With DFT (r2SCAN), we obtain for Cu3IrIn8 (space group Pm-3m) a mass density of 8.582 g/cm3, an average nearest-neighbor distance of 2.734 Å, a unit-cell edge length a of 6.315 Å, a mean nearest-neighbour (NN) distance of iridium for a coordination number of 8 of 2.736 Å and a mean nearest-neighbour (NN) distance of copper for a coordination number of 8 of 2.734 Å. With DFT (r2SCAN), we obtain for In6P4SbAs (space group C222) a mass density of 5.055 g/cm3, an average nearest-neighbor distance of 2.597 Å, a unit-cell edge length a of 6.049 Å, a length of lattice vector b of 18.13 Å, a c-axis lattice parameter of 6.048 Å and a mean nearest-neighbour (NN) distance of arsenic for a coordination number of 4 of 2.635 Å. Calculations on Ga5AlP2As4 (space group Cm, #8) with DFT (r2SCAN) yield a mass density of 4.655 g/cm3, an average nearest-neighbor distance of 2.400 Å, a unit-cell edge length a of 17.25 Å, a length of lattice vector b of 3.957 Å, a c-axis lattice parameter of 7.918 Å and an angle β between the conventional lattice vectors a and c of 103.3 °. Calculations on In3Al2BAs6 (space group Cm) with hybrid DFT (HSE06) yield a mass density of 5.002 g/cm3, an average nearest-neighbor distance of 2.392 Å, a unit-cell edge length a of 21.05 Å, a length of lattice vector b of 4.047 Å, a c-axis lattice parameter of 7.082 Å and an angle β between the conventional lattice vectors a and c of 109.1 °. Calculations on NbPtCu3Ni (space group R3m) with DFT (r2SCAN) yield a mass density of 11.73 g/cm3, an average nearest-neighbor distance of 2.508 Å, a unit-cell edge length a of 4.756 Å, a c-axis lattice parameter of 11.65 Å, a mean nearest-neighbour (NN) distance of copper for a coordination number of 6 of 2.378 Å and a mean nearest-neighbour (NN) distance of nickel for a coordination number of 6 of 2.378 Å. Calculations on VGeO4 (space group I41md, #109) with DFT (r2SCAN) yield a mass density of 5.437 g/cm3, an average nearest-neighbor distance of 1.880 Å, a unit-cell edge length a of 6.234 Å, a c-axis lattice parameter of 5.896 Å and a mean nearest-neighbour (NN) distance of vanadium for a coordination number of 6 of 1.928 Å. With DFT (r2SCAN), we obtain for Sn4SiCGe4 (space group P1, #1) a mass density of 5.591 g/cm3, an average nearest-neighbor distance of 2.307 Å, a unit-cell edge length a of 5.786 Å, a length of lattice vector b of 6.989 Å, a c-axis lattice parameter of 7.067 Å and a mean nearest-neighbour distance of Si of 1.900 Å. Calculations on La2Ni7 (space group R-3m, #166) with DFT (r2SCAN) yield a mass density of 8.665 g/cm3, an average nearest-neighbor distance of 2.545 Å, a unit-cell edge length a of 4.991 Å, a c-axis lattice parameter of 36.70 Å and a mean nearest-neighbour (NN) distance of lanthanum for a coordination number of 16 of 3.067 Å. Experimentally, La2Ni7 (Ce2Ni7 type, P63/mmc) has a density of 8.345 g/cm³ (single crystal, 293 K, X-ray density, single-crystal X-ray diffraction). With DFT (r2SCAN), we obtain for In4Ga2Sb5P (space group C2, #5) a mass density of 6.699 g/cm3, an average nearest-neighbor distance of 2.777 Å, a unit-cell edge length a of 7.167 Å, a length of lattice vector b of 12.47 Å, a c-axis lattice parameter of 7.256 Å and an angle β between the conventional lattice vectors a and c of 108.8 °. With hybrid DFT (HSE06), we obtain for La4InGa3O12 (space group P-1, #2) a mass density of 7.166 g/cm3, an average nearest-neighbor distance of 2.071 Å, a unit-cell edge length a of 5.560 Å, a length of lattice vector b of 5.633 Å, a c-axis lattice parameter of 7.928 Å and a mean nearest-neighbour (NN) distance of indium for a coordination number of 6 of 2.133 Å. With DFT (r2SCAN), we obtain for VCoNi (space group Imm2, #44) a mass density of 8.416 g/cm3, an average nearest-neighbor distance of 2.449 Å, a mean nearest-neighbour (NN) distance of nickel for a coordination number of 12 of 2.514 Å and a mean nearest-neighbour (NN) distance of cobalt for a coordination number of 12 of 2.504 Å. With hybrid DFT (HSE06), we obtain for Cs3Ag2Cl3IBr (space group I-4m2) a mass density of 3.858 g/cm3, an average nearest-neighbor distance of 3.016 Å, a unit-cell edge length a of 5.366 Å, a c-axis lattice parameter of 27.73 Å, a mean nearest-neighbour (NN) distance of bromine for a coordination number of 4 of 2.887 Å and a mean nearest-neighbour (NN) distance of iodine for a coordination number of 4 of 2.887 Å. Calculations on AgAuSb2Te2 (space group Cm, #8) with DFT-PBEsol yield a mass density of 8.440 g/cm3, an average nearest-neighbor distance of 2.777 Å, a mean nearest-neighbour (NN) distance of silver for a coordination number of 7 of 2.887 Å and a mean nearest-neighbour (NN) distance of gold for a coordination number of 7 of 2.877 Å. Calculations on SnGe3PbC5 (space group R3m, #160) with r²SCAN+rVV10 yield a mass density of 7.244 g/cm3, an average nearest-neighbor distance of 2.029 Å, a unit-cell edge length a of 2.907 Å, a c-axis lattice parameter of 56.76 Å, a mean nearest-neighbour distance of C of 1.652 Å and a mean nearest-neighbour distance of Pb of 2.434 Å. Calculations on Hf3Pd3Bi2Sb (space group P-6, #174) with DFT (r2SCAN) yield a mass density of 12.57 g/cm3, an average nearest-neighbor distance of 2.743 Å, a unit-cell edge length a of 7.123 Å, a c-axis lattice parameter of 4.193 Å, a mean nearest-neighbour (NN) distance of antimony for a coordination number of 9 of 2.818 Å and a mean nearest-neighbour (NN) distance of bismuth for a coordination number of 9 of 2.909 Å. Calculations on CsUHfTe5 (space group Pmma, #51) with DFT-PBEsol yield a mass density of 7.476 g/cm3, an average nearest-neighbor distance of 3.068 Å, a unit-cell edge length a of 6.188 Å, a length of lattice vector b of 8.284 Å, a c-axis lattice parameter of 10.29 Å and a mean nearest-neighbour (NN) distance of hafnium for a coordination number of 8 of 2.930 Å. With DFT (r2SCAN), we obtain for CoRh3Pt2Al8 (space group Cm, #8) a mass density of 7.986 g/cm3, an average nearest-neighbor distance of 2.480 Å, a unit-cell edge length a of 13.65 Å, a length of lattice vector b of 4.165 Å, a c-axis lattice parameter of 7.235 Å and an angle β between the conventional lattice vectors a and c of 100.1 °. With hybrid DFT (HSE06), we obtain for Mg6STeSe4 (space group C2/m, #12) a mass density of 4.140 g/cm3, an average nearest-neighbor distance of 2.665 Å, a unit-cell edge length a of 6.736 Å, a length of lattice vector b of 11.67 Å, a c-axis lattice parameter of 6.718 Å and an angle β between the conventional lattice vectors a and c of 109.3 °. Calculations on Zn4SiGe3As8 (space group C2, #5) with DFT (r2SCAN) yield a mass density of 5.123 g/cm3, an average nearest-neighbor distance of 2.396 Å, a unit-cell edge length a of 7.986 Å, a length of lattice vector b of 11.22 Å, a c-axis lattice parameter of 8.010 Å and an angle β between the conventional lattice vectors a and c of 90.05 °. With DFT-PBEsol, we obtain for Ba4Au2S4BrCl (space group P2/m) (remark: doubtful: the cells may differ in a second way, such as a distortion that only some of them made, so their differences needn't come from the stated change) a mass density of 5.044 g/cm3, a mean nearest-neighbour (NN) distance of bromine for a coordination number of 12 of 3.514 Å and a mean nearest-neighbour (NN) distance of chlorine for a coordination number of 12 of 3.497 Å. With DFT (r2SCAN), we obtain for Zr3Ir (space group Pm-3n, #223) a mass density of 9.800 g/cm3, an average nearest-neighbor distance of 2.782 Å, a unit-cell edge length a of 5.405 Å and a mean nearest-neighbour (NN) distance of zirconium for a coordination number of 14 of 3.141 Å. With r²SCAN+rVV10, we obtain for Zr2SnWS6Se2 (space group Cm, #8) a mass density of 5.071 g/cm3, an average nearest-neighbor distance of 2.493 Å, a unit-cell edge length a of 11.80 Å, a length of lattice vector b of 7.386 Å, a c-axis lattice parameter of 8.539 Å and an angle β between the conventional lattice vectors a and c of 132.7 °. With DFT (r2SCAN), we obtain for Ca4InSnGe4 (space group P4/m, #83) a mass density of 4.689 g/cm3, an average nearest-neighbor distance of 2.822 Å, a unit-cell edge length a of 7.341 Å, a c-axis lattice parameter of 4.497 Å and a mean nearest-neighbour (NN) distance of calcium for a coordination number of 15 of 3.456 Å. With DFT (r2SCAN), we obtain for Zr3MoVRuSi3 (space group Pm, #6) a mass density of 6.797 g/cm3, an average nearest-neighbor distance of 2.599 Å, a unit-cell edge length a of 6.928 Å, a length of lattice vector b of 3.532 Å, a c-axis lattice parameter of 6.956 Å and an angle β between the conventional lattice vectors a and c of 119.6 °. With DFT (r2SCAN), we obtain for Ba2Sc2Cu2Te3Se3 (space group Cm, #8) a mass density of 5.619 g/cm3, an average nearest-neighbor distance of 2.681 Å, a unit-cell edge length a of 14.46 Å, a length of lattice vector b of 4.179 Å, a c-axis lattice parameter of 10.90 Å and an angle β between the conventional lattice vectors a and c of 93.96 °. Calculations on Bi3SbSe4Cl4 (space group Cm, #8) with rVV10 yield a mass density of 5.550 g/cm3, an average nearest-neighbor distance of 2.852 Å, a unit-cell edge length a of 12.01 Å, a length of lattice vector b of 8.300 Å, a c-axis lattice parameter of 9.361 Å and an angle β between the conventional lattice vectors a and c of 129.3 °. With DFT (r2SCAN), we obtain for Ca2CuS3 (space group C2/m, #12) a mass density of 3.162 g/cm3, an average nearest-neighbor distance of 2.465 Å and a mean nearest-neighbour distance of S of 2.287 Å. With DFT (r2SCAN), we obtain for ordered Cu2Si0.5Ge0.5 (space group Imma, #74) a mass density of 7.483 g/cm3, an average nearest-neighbor distance of 2.406 Å, a unit-cell edge length a of 5.177 Å, a length of lattice vector b of 5.177 Å, a c-axis lattice parameter of 11.75 Å and a mean nearest-neighbour (NN) distance of germanium for a coordination number of 9 of 2.541 Å. With DFT (r2SCAN), we obtain for Hg8S6TeSe (space group Pm, #6) a mass density of 7.514 g/cm3, an average nearest-neighbor distance of 2.592 Å, a unit-cell edge length a of 6.998 Å, a length of lattice vector b of 8.538 Å, a c-axis lattice parameter of 7.411 Å and an angle β between the conventional lattice vectors a and c of 90.08 °. With DFT (r2SCAN), we obtain for Zr2Ti2CuAg (space group Pm) a mass density of 6.810 g/cm3, an average nearest-neighbor distance of 2.798 Å, a mean nearest-neighbour (NN) distance of silver for a coordination number of 12 of 2.949 Å and a mean nearest-neighbour (NN) distance of copper for a coordination number of 12 of 2.951 Å. Calculations on InGaAl6As6BiSb (space group Cm, #8) with DFT (r2SCAN) yield a mass density of 4.609 g/cm3, an average nearest-neighbor distance of 2.503 Å, a unit-cell edge length a of 28.25 Å, a length of lattice vector b of 4.141 Å, a c-axis lattice parameter of 7.173 Å and an angle β between the conventional lattice vectors a and c of 104.7 °. With DFT (r2SCAN), we obtain for BaIrPtS2O4 (space group C2, #5) a mass density of 6.779 g/cm3, an average nearest-neighbor distance of 2.124 Å, a unit-cell edge length a of 5.643 Å, a length of lattice vector b of 9.563 Å, a c-axis lattice parameter of 5.972 Å and an angle β between the conventional lattice vectors a and c of 97.05 °.